Calculated properties

Crystal & Space group & System & Method & Remark & Result \\
\hline
ordered NbS$_{1.5}$Te$_{0.5}$ & Pmn2$_1$, orthorhombic & 2D sheet, 2 layers & PBE+D3(BJ) & - & average distance from each atom to its closest neighbor 2.513 angstrom; thickness between the outermost atoms 10.04 angstrom; average spacing between adjacent layers 6.402 angstrom \\
Ta2ZnS4 & P-3m1 & Cd substituting for Zn, 1 in 4 & vdW-DF & - & electronic density of states near the Fermi level (within about 0.4 eV) 0.240 states/eV per atom \\
silver indium telluride & R3m, rhombohedral & neutral Ag-on-In antisite (Ag$_{\mathrm{In}}$), 28-atom cell, from the pure elements & GGA-PBEsol & doubtful: it includes the strain energy of another functional's geometry & defect formation enthalpy ΔH$_f$ 0.94 eV \\
Hf$_3$CN$_2$ & P$\bar{3}$m1, trigonal & P dopant on a C site (P$_{\mathrm{C}}$), 1 in 4 & vdW-DF-C09 & doubtful: it includes the strain energy of another functional's geometry & energy of substitution 1.86 eV \\
Bi2Te2S & R3m & sheet, 1 layer & GGA-PBEsol & doubtful & E$_{vac}$ − E$_{VBM}$ 5.31 eV \\
Ga$_5$AlAs$_6$(010) & Cm, monoclinic & 6.1 Å film & LDA & - & E$_{vac}$ − E$_{VBM}$ 5.22 eV \\
AlGaO$_3$(0001) & R$\bar{3}$, rhombohedral & 8.9 Å film & SevenNet-l3i5+D3(BJ) (machine-learned potential) & - & specific surface energy 1.29 J/m² \\
tetragonal barium tungstate(001) & - & 6.5 Å film & HSE06@PBE & - & EA 1.68 eV \\
α-Sr2CrO4 & I4/mmm & (001) surface, 18.8 Å film & SevenNet-l3i5 (machine-learned potential) & - & specific surface energy 0.54 J/m² \\
NiScSi & Pnma, orthorhombic & Hf dopant on a Sc site (Hf$_{\mathrm{Sc}}$), 12.5% Hf & GGA-PBE & - & electronic density of states near the Fermi level (within about 0.4 eV) 0.539 states/eV per atom \\
ordered Sc$_{0.6}$Ga$_{0.4}$N(001) & C2/m, monoclinic & 19.7 Å film & GGA-PBE & - & calculated energy gap 1.09 eV \\
ordered Ge$_{1.5}$Si$_{1.5}$N$_4$ & P$\bar{6}$, hexagonal & C dopant on a N site (C$_{\mathrm{N}}$) (next to 3 Si), 6.25% C & GGA-PBEsol & - & total spin moment per cell 0.999 μ_B; largest atomic spin magnetic moment 0.353 μ_B \\